First-principles data

compound	space group	theory	enthalpy of formation [eV/atom]
cubic TlReO₄	No. 198	r2SCAN meta-GGA	-1.6
triclinic Cs₃GaWO₆	No. 1	r2SCAN meta-GGA	-2.2
orthorhombic TlCaF₃	No. 62	r2SCAN meta-GGA	-3.3
rhombohedral KH₄ClF₄	No. 146	r2SCAN+rVV10	-1.8
tetragonal Cs₂TaVN₄	No. 82	DFT-LDA	-1.1
orthorhombic ZrZnAl	No. 74	r2SCAN meta-GGA	-0.5
monoclinic CdSnP₂Se₆	No. 4	r2SCAN meta-GGA	-0.3
monoclinic AgAsS₂	No. 9	r2SCAN meta-GGA	-0.1